First-principles data

Si₂Ge≡Ge• centre near the SiO$_{2}$/relaxed Si$_{0.75}$Ge$_{0.25}$(001) interface, 0.9 Å into the Si0.75Ge0.25 from interface 1, total charge 0, reaction: Ge• + HCl → Ge-Cl + H / LC-ωPBE (remark: one path at one site in one model; the released atom ends up bonded, not free; an end point may not be fully relaxed; the path dips below its start; not checked against measurements) / initial-state energy relative to the isolated neutral dangling bond and gas-phase HCl 1.10 eV